First-principles data

formula & case & theory & remark & result \\
\hline
amorphous InZnO_x (In/Zn = 1/2) & Zn atom (bonded to 4 O at 1.94 to 2.02 Å), quenched structure 5, no defects & r²SCAN with semicore states & such values missed their lab check; a learned potential made the glass & ⁶⁷Zn NMR quadrupolar coupling parameter C_Q -14.4 MHz \\
amorphous InZnO_x (In/Zn = 1/1) & Zn atom (bonded to 4 O; 3.65 Å from the defect) at an O vacancy holding one H (charge +1; as H on metal; the missing O was bonded to 1 In and 2 Zn; nearest metals Zn at 1.8 Å, In at 2.1 Å, Zn at 2.4 Å, Zn at 3.4 Å and Zn at 3.5 Å) & LAK on r²SCAN geometries & such values missed their lab check; a learned potential made the glass; the structure isn't a minimum in HSE06 & ⁶⁷Zn NMR quadrupolar coupling parameter C_Q -26.0 MHz \\
amorphous In-Ga-Zn oxide (In:Ga:Zn = 1:3:6) & Zn atom (bonded to 4 O; 3.30 Å from the defect) at an O vacancy with one H 3.6 Å away (charge -1; as H on metal; the missing O was bonded to 4 Zn; the metals nearest to the vacant site are Zn at 1.6 Å, In at 1.6 Å, Zn at 1.9 Å, Zn at 3.3 Å and Zn at 3.5 Å) & LAK on r²SCAN geometries & such values missed their lab check; a learned potential made the glass; metals trap two of the electrons, and in HSE06 such forms are almost never as stable as charge +1 & ⁶⁷Zn NMR quadrupolar coupling parameter C_Q -14.9 MHz \\
a-InGaZnO4 (cooling rate 3 K/ps) & Zn atom (bonded to 5 O; 3.22 Å from the defect) at an O vacancy (charge 0; the missing O was bonded to 2 In and 1 Ga; nearest metals In at 1.4 Å, In at 2.3 Å, Ga at 2.4 Å, In at 3.1 Å and Zn at 3.2 Å) & LAK on r²SCAN geometries & such values missed their lab check; a learned potential made the glass & ⁶⁷Zn NMR quadrupolar coupling parameter C_Q -17.5 MHz \\
amorphous GaZnO_x (Ga/Zn = 1/5) & Zn atom (with a share of the trapped electrons; neighbours O at 1.99, 2.05 and 2.10 Å; nearest metal Zn at 2.61 Å; 1.9 Å from the defect) at an O vacancy holding one H (charge -1; as H on metal; the missing O was bonded to 4 Zn; nearest metals Zn at 1.9 Å, Zn at 2.0 Å, Zn at 2.1 Å, Zn at 2.2 Å and Zn at 3.4 Å) & LAK on r²SCAN geometries & such values missed their lab check; a learned potential made the glass; it may ionize in a larger cell; metals trap two of the electrons, and in HSE06 such forms are almost never as stable as charge +1 & ⁶⁷Zn NMR quadrupolar coupling parameter C_Q 11.7 MHz; EFG tensor asymmetry 0.85 \\
amorphous GaZnO_x (Ga/Zn = 1/2) & Zn atom (bonded to 4 O; 3.29 Å from the defect) at interstitial H (charge -1; as H on metal; nearest metals Zn at 1.6 Å, Zn at 2.0 Å, Zn at 2.7 Å, Zn at 2.9 Å and Zn at 3.0 Å) & r2SCAN & such values missed their lab check; a learned potential made the glass; usually not the lowest form at this charge; includes a lasting rearrangement of the glass & ⁶⁷Zn NMR quadrupolar coupling parameter C_Q 22.3 MHz; EFG tensor asymmetry 0.63 \\
amorphous InZnO_x (In/Zn = 1/5) & Zn atom (bonded to 3 O at 1.86 to 1.88 Å), quenched structure 6, no defects & r²SCAN with semicore states & such values missed their lab check; a learned potential made the glass & ⁶⁷Zn NMR quadrupolar coupling parameter C_Q 56.9 MHz \\
amorphous GaZnO_x (Ga/Zn = 1/1) & Zn atom (bonded to 4 O; 3.28 Å from the defect) at an O vacancy holding one H (charge +1; as H on metal; the missing O was bonded to 1 Ga and 3 Zn; nearest metals Ga at 1.9 Å, Zn at 2.1 Å, Zn at 2.7 Å, Ga at 2.8 Å and Zn at 3.1 Å) & HSE06 on r²SCAN geometries & such values missed their lab check; a learned potential made the glass & ⁶⁷Zn NMR quadrupolar coupling parameter C_Q -16.9 MHz \\
amorphous indium gallium zinc oxide with an atomic ratio of In:Ga:Zn = 1:1:4 & Zn atom (bonded to 4 O; 3.36 Å from the defect) at an O vacancy (charge 0; the missing O was bonded to 1 Ga and 2 Zn; nearest metals Ga at 1.5 Å, Zn at 1.7 Å, Zn at 2.2 Å, Zn at 3.1 Å and Zn at 3.2 Å) & LAK on r²SCAN geometries & such values missed their lab check; a learned potential made the glass & ⁶⁷Zn NMR quadrupolar coupling parameter C_Q 13.3 MHz \\
amorphous indium gallium zinc oxide with an atomic ratio of In:Ga:Zn = 2:1:3 & Zn atom (bonded to 4 O; to 5 O without the defect; 2.10 Å from the defect) at an O vacancy (charge +2; the missing O was bonded to 1 In, 1 Ga and 2 Zn; nearest metals Zn at 2.1 Å, Zn at 2.3 Å, In at 2.4 Å, Ga at 2.4 Å and Zn at 3.3 Å) & r2SCAN & such values missed their lab check; a learned potential made the glass & ⁶⁷Zn NMR quadrupolar coupling parameter C_Q 24.8 MHz; EFG tensor asymmetry 0.68 \\
amorphous GaZnO_x (Ga/Zn = 2/1) & Zn atom (bonded to 4 O; 3.54 Å from the defect) at interstitial H (charge +1; as a hydroxyl; nearest metals Ga at 2.5 Å, Zn at 2.6 Å, Ga at 3.2 Å, Zn at 3.3 Å and Ga at 3.3 Å) & LAK on r²SCAN geometries & such values missed their lab check; a learned potential made the glass; includes a lasting rearrangement of the glass & ⁶⁷Zn NMR quadrupolar coupling parameter C_Q 47.0 MHz \\
amorphous indium gallium zinc oxide with an atomic ratio of In:Ga:Zn = 2:3:1 & Zn atom (bonded to 4 O; 2.35 Å from the defect) at interstitial H (charge +1; as a hydroxyl; nearest metals Zn at 2.3 Å, Ga at 2.6 Å, In at 2.6 Å, In at 2.7 Å and Ga at 2.9 Å) & LAK on r²SCAN geometries & such values missed their lab check; a learned potential made the glass & ⁶⁷Zn NMR quadrupolar coupling parameter C_Q 21.8 MHz \\
amorphous indium gallium zinc oxide with an atomic ratio of In:Ga:Zn = 1:1:2 & Zn atom (bonded to 4 O at 1.89 to 2.06 Å), quenched structure 8, no defects & LAK on r²SCAN geometries & such values missed their lab check; a learned potential made the glass & ⁶⁷Zn NMR quadrupolar coupling parameter C_Q 27.0 MHz \\
amorphous InZnO_x (In/Zn = 1/3) & Zn atom (bonded to 4 O; 2.44 Å from the defect) (the higher in coupling of 2 such) at an O vacancy holding two H (charge +2; as one H on metal and a hydroxyl; the missing O was bonded to 3 In and 1 Zn; nearest metals Zn at 1.7 Å, In at 2.0 Å, In at 2.6 Å, In at 3.0 Å and In at 3.6 Å) & r2SCAN & such values missed their lab check; a learned potential made the glass & ⁶⁷Zn NMR quadrupolar coupling parameter C_Q 25.1 MHz; EFG tensor asymmetry 0.51 \\
amorphous In-Ga-Zn oxide (In:Ga:Zn = 3:1:2) & Zn atom (bonded to 4 O; 3.16 Å from the defect) at interstitial H (charge -1; as a hydroxyl; nearest metals Ga at 2.4 Å, Ga at 2.5 Å, In at 2.6 Å, In at 2.7 Å and Zn at 3.2 Å) & r2SCAN & such values missed their lab check; a learned potential made the glass; it may ionize in a larger cell; metals trap two of the electrons, and in HSE06 such forms are almost never as stable as charge +1 & ⁶⁷Zn NMR quadrupolar coupling parameter C_Q -16.1 MHz; EFG tensor asymmetry 0.87 \\